First-principles data

Q: What does r2SCAN give for Mo3Se4 [R-3]?
A: The width of the hyperbolic range of photon energy is 0.00 eV, the chroma C* is 4, the lightness L* is 68.5, the redness a* is 3, the yellowness b* is 2 and the least plasma energy over polarisations is 0.67 eV.

Q: What does r2SCAN give for rhombohedral Sr$_{6}$CaSn(BO$_{3}$)$_{6}$ [R$\bar{3}$]?
A: The density is 4.28 g/cm³, the energy above competing phases is -5 meV/atom and the cohesive energy is 6.23 eV/atom.

Q: What does PBEsol, for the best-conducting or the mean polarisation give for AlHf4N3 [P63/mmc] (wavelength: 555, thickness: 200) (remark: above a zero of ε1 at 0.40 eV that is too damped to count)?
A: The energy of the lowest plasmon for the best-conducting or the mean polarisation is 18.35 eV.

Q: What does r2SCAN give for tetragonal Ag$_{2}$BeGeO$_{4}$ [I$\bar{4}$]?
A: The calculated least direct gap is 1.31 eV.

Task: estimate the r2SCAN result for monoclinic Cu$_{2}$CdSiTeSe$_{3}$ [Cm].
Answer: static dielectric constant 11.7

Q: What does HSE06 give for orthorhombic K$_{2}$Zn$_{3}$Se$_{4}$ [Ibam]?
A: The magnetic moment is 0.00 μB per atom.

Q: What does r2SCAN+rVV10 give for orthorhombic Ta$_{3}$NbB(1 9 0) surface [Cmcm]?
A: The work function is 4.83 eV.

Task: estimate the Boltzmann equation in PET-MAD, on a structure that the potential relaxed and DFT didn't result for SrZnO2 [Pnma] (temperature: 300).
Answer: share of the lattice thermal conductivity that is tunnelling between modes at 300 K by the Boltzmann equation in a learned potential 6.47 %, share of the heat-carrying phonons' scattering that is by four-phonon collisions at 300 K by the Boltzmann equation in a learned potential 5.3 %, free path beyond which half of the heat is carried at 300 K by the Boltzmann equation in a learned potential 20.4 nm, lattice thermal conductivity along a at 300 K by the Boltzmann equation in a learned potential 5.25 W/(m K), lattice thermal conductivity along b at 300 K by the Boltzmann equation in a learned potential 6.80 W/(m K) and lattice thermal conductivity along c at 300 K by the Boltzmann equation in a learned potential 3.51 W/(m K)

Q: What does r2SCAN with independent particles and HSE06's gap, at long wavelengths give for rhombohedral Sc$_{2}$O$_{3}$ (scandium(III) oxide) [R$\bar{3}$c]?
A: The long-wave birefringence by independent particles is 0.063 and the long-wave refractive index by independent particles is 1.99.
In experiments on Sc2O3 (Ia-3), the refractive index is 1.88 (at 550 nm).

Task: estimate the r2SCAN+rVV10 result for monoclinic Ba$_{2}$W$_{3}$O$_{10}$(1 0 $\bar{1}$) surface [C2/m].
Answer: work function 4.06 eV

Q: What does r2SCAN give for rhombohedral Fe$_{4}$Co$_{8}$GaSi$_{3}$ [R$\bar{3}$m]?
A: The density is 7.96 g/cm³, the energy above competing phases is -3 meV/atom, the cohesive energy is 4.97 eV/atom and the states at Fermi level is 0.15 per eV per atom.

Q: What does r2SCAN give for LiYW2O8 [P2/c]?
A: The bulk modulus is 92 GPa.

Q: What does r2SCAN give for V5Ge3 [I4/mcm]?
A: The formation energy is -0.42 eV per atom.
In the lab, it shows a formation enthalpy of -331.8 kJ/mol, or -0.4299 eV/atom (tetragonal, 298 K).

Q: What does PBEsol give for A15 V$_{3}$Ge (wavelength: 633, thickness: 10)?
A: The yellowness b* is 1, the chroma C* is 2, the share of sunlight that a flat surface absorbs is 37 %, the transmittance of daylight through a film 10 nm thick is 15 %, the width of the hyperbolic range of photon energy is 0.00 eV and the contrast of the reflectance between polarisations at 633 nm is 0 points.

Q: What does perturbation theory for the dielectric response (r2SCAN) give for monoclinic Ba$_{4}$Zr$_{3}$S$_{10}$ [P2$_{1}$/c]?
A: The electronic permittivity behind the polarons is 7.27.

Q: What does r2SCAN's bands fitted to HSE06's (with spin-orbit coupling) give for orthorhombic TaI$_{2}$Br$_{2}$ [Immm]?
A: The band gap of the bands used, in HSE06 with spin-orbit coupling is 1.70 eV.